Computed values

Within DFT-PBEsol, the Pt₂Cu (010) surface (Cmcm, #63) (11.5 Å thick film) is found to have a DOS near E_F (about ±0.2 eV) of 1.457 states/eV per atom.
Within vdW-DF3-opt2, the (100) surface of In4GeS3 (Pmmn) (13.9 Å film) is found to have a DOS near E_F (about ±0.2 eV) of 0.254 states/eV per atom.
the AgCuZn₂ (112̄0) surface (R3̄m, #166) (4.1 Å thick film) was studied in DFT (r2SCAN) (remark: doubtful), where its DOS near E_F (about ±0.2 eV) equals 0.381 states/eV per atom.
the CaPtPdIn (110) surface (F4̄3m, #216) (4.7 Å thick film) was studied in DFT-PBEsol (remark: doubtful), where its DOS near E_F (about ±0.2 eV) equals 0.333 states/eV per atom.
Within DFT (r2SCAN), V2AlC (R3m) is found to have a DOS near E_F (about ±0.2 eV) of 0.528 states/eV per atom and a mean carrier speed at the Fermi energy of 3.327 10⁵ m/s.
the BaSr₂RhO₅ (100) surface (Immm, #71) (5.7 Å thick film) was studied in DFT (r2SCAN), where its DOS near E_F (about ±0.2 eV) equals 0.255 states/eV per atom, its electron spin polarization in an energy window around E_F equals -82.52 % and its maximum atom-resolved spin moment equals 1.283 μB.
the Sc₃RhGa₂ (110) surface (P4/mmm, #123) (4.6 Å thick film) was studied in DFT (r2SCAN), where its DOS near E_F (about ±0.2 eV) equals 1.082 states/eV per atom.
Within DFT (r2SCAN), the (110) surface of TaRh2Ga (P4/mmm) (4.1 Å film) is found to have a DOS near E_F (about ±0.2 eV) of 0.675 states/eV per atom.